Calculated properties

When NbS8Ta3 in R3m, rhombohedral is calculated with DFT-LDA (remark: doubtful: the cells may differ in a second way, such as a distortion that only some of them made, so their differences needn't come from the stated change), the density of states within about 0.4 eV of the Fermi energy is 0.635 states/eV per atom. When Mg replacing In (next to 2 Ga and 10 In) in GaIn6 in C2/m, monoclinic (site fraction 1/24) is calculated with WC, the density of states within about 0.4 eV of the Fermi energy is 0.396 states/eV per atom.